MgCd₂STe₂ [Cm, #8], vanadium substituting for Cd (site 3 of 4), substituted fraction x = 1/12
functional: HSE
lattice constant a: 16.36 Å
lattice constant b: 4.443 Å
lattice constant c: 10.61 Å
mean distance from the doped site to its 4 nearest neighbours: 2.741 Å
change in volume per atom: -0.460 %

full-Heusler Co₂MnGa, Cu_Mn center, substituted fraction x = 1/8
functional: r²SCAN
lattice constant a: 5.698 Å
mean distance from the doped site to its 8 nearest neighbours: 2.417 Å
change in volume per atom: 0.998 %

zirconium(IV) selenide [P6₃mc, #186], S_Se center (site 2 of 2), substituted fraction x = 1/16
functional: r²SCAN+D3(BJ)
lattice constant a: 3.785 Å
lattice constant c: 12.46 Å
mean distance from the doped site to its 3 nearest neighbours: 2.566 Å
change in volume per atom: -0.612 %

MnO [R-3m], under -3.6% of biaxial strain in the (0001) plane
functional: GGA-PBEsol
lattice constant a: 3.033 Å
lattice constant c: 7.598 Å
measured: unstrained MnO (NaCl type, rhombohedrally distorted, R-3m): a = 4.45 Å

Hg5SSeTe3 [Cm], As substituting for Te (site 3 of 3), 1 in 9
functional: GGA-PBEsol
lattice constant a: 7.684 Å
lattice constant b: 4.439 Å
lattice constant c: 18.43 Å
mean distance from the doped site to its 4 nearest neighbours: 2.557 Å
change in volume per atom: -1.621 %

Mg₃CdZn₂S₆ [R3m, #160], P_S center (site 5 of 6), substituted fraction x = 1/18
functional: r²SCAN
lattice constant a: 3.951 Å
lattice constant c: 58.78 Å
mean distance from the doped site to its 4 nearest neighbours: 2.441 Å
change in volume per atom: 0.066 %

Rh₄CuAl₃ [Pmmm, #47]
functional: r²SCAN
lattice constant a: 2.970 Å
lattice constant b: 4.192 Å
lattice constant c: 8.383 Å

In₂Al₂As₃Sb [Amm2, #38], Zn_Al center, doped with 25% zinc
functional: r²SCAN
lattice constant a: 4.158 Å
lattice constant b: 8.551 Å
lattice constant c: 12.11 Å
mean distance from the doped site to its 4 nearest neighbours: 2.502 Å
change in volume per atom: -0.675 %

Nb₂W₈Mo [C2/m, #12]
functional: r²SCAN
lattice constant a: 16.27 Å
lattice constant b: 3.181 Å
lattice constant c: 7.130 Å
density: 16.34 g/cm³
mean distance to the nearest neighbour: 2.733 Å
β of the conventional cell: 105.2 °

HfZrS3Te [P-3m1]
functional: r²SCAN+D3(BJ)
lattice constant a: 3.717 Å
lattice constant c: 24.59 Å

SrMg₂Pt [R3m, #160], In_Mg center (site 2 of 2), doped with 25% indium
functional: r²SCAN
lattice constant a: 4.674 Å
lattice constant c: 16.83 Å
mean distance from the doped site to its 6 nearest neighbours: 2.820 Å
change in volume per atom: 0.759 %

In₄NAs₃ [P2₁, #4], Pb_In center (site 2 of 4), substituted fraction x = 1/16
functional: r²SCAN
lattice constant a: 7.204 Å
lattice constant b: 7.193 Å
lattice constant c: 7.113 Å
mean distance from the doped site to its 2 nearest neighbours: 2.681 Å
change in volume per atom: 1.339 %

In₂Ga₅P₃Sb₄ [Cm, #8], O_P center (next to 4 In), substituted fraction x = 1/9
functional: r²SCAN
lattice constant a: 7.288 Å
lattice constant b: 4.209 Å
lattice constant c: 24.04 Å
mean distance from the doped site to its 4 nearest neighbours: 2.322 Å
change in volume per atom: -1.726 %

V₃S₂, 2D sheet
functional: r²SCAN
lattice constant a: 3.090 Å
height between the outermost atoms: 4.897 Å

Sc₂Mn₃Fe [P6₃/mmc, #194]
functional: r²SCAN
lattice constant a: 4.848 Å
lattice constant c: 8.297 Å

rhombohedral lanthanum gallium oxide
functional: HSE
lattice constant a: 5.526 Å
lattice constant c: 13.32 Å
density: 7.258 g/cm³
mean distance to the nearest neighbour: 2.062 Å
mean distance from La to its 3 nearest neighbours: 2.409 Å
measured: a = 5.543, c = 13.437 Å (trigonal); LaGaO3 (perovskite, Pnma): density 7.208 g/cm³ (from unit-cell volume)

inverse Heusler Mn₂CoGe [F4̄3m, #216], Mg_Mn center (next to 4 Ge and 4 Mn), substituted fraction x = 1/16
functional: GGA-PBEsol
remark: doubtful
lattice constant a: 5.684 Å
mean distance from the doped site to its 8 nearest neighbours: 2.539 Å
change in volume per atom: 1.965 %

tetradymite-type Sb₂SeTe₂, Al_Sb center, doped with 25% aluminum
functional: r²SCAN+rVV10
remark: doubtful: a label or description may not fit the structure that was computed
lattice constant a: 4.189 Å
lattice constant c: 30.83 Å

HfZrNi₂Ge₄ [P4mm, #99], Pt_Ni center, substituted fraction x = 1/8
functional: r²SCAN
lattice constant a: 3.805 Å
lattice constant c: 8.927 Å
mean distance from the doped site to its 12 nearest neighbours: 2.718 Å
change in volume per atom: 1.114 %

B₇P₂As₃Sb₂ [R3m, #160], Ni_B center (next to 1 As and 3 P), substituted fraction x = 1/28
functional: r²SCAN
lattice constant a: 3.447 Å
lattice constant c: 59.09 Å
mean distance from the doped site to its 4 nearest neighbours: 2.187 Å
change in volume per atom: 1.020 %

PdCu₅Zn₆ [C2/m, #12]
functional: GGA-PBEsol
lattice constant a: 3.816 Å
lattice constant b: 11.44 Å
lattice constant c: 6.921 Å

CsMgTlF₄ [I4mm, #107]
functional: HSE
lattice constant a: 4.108 Å
lattice constant c: 15.13 Å
density: 5.693 g/cm³
mean distance to the nearest neighbour: 2.249 Å
mean distance from Mg to its 6 nearest neighbours: 2.024 Å

Ta₂NbWSe₈ [Pmm2, #25], Bi_Se center (next to 1 Ta and 2 W), substituted fraction x = 1/16
functional: r²SCAN+rVV10
lattice constant a: 3.409 Å
lattice constant b: 13.22 Å
lattice constant c: 5.907 Å
mean distance from the doped site to its 3 nearest neighbours: 2.933 Å
change in volume per atom: 1.088 %

PbZnSe2 [P63mc], Bi substituting for Pb, 1 in 8
functional: r²SCAN+rVV10
lattice constant a: 4.025 Å
lattice constant c: 15.29 Å
mean distance from the doped site to its 3 nearest neighbours: 2.748 Å
change in volume per atom: -0.520 %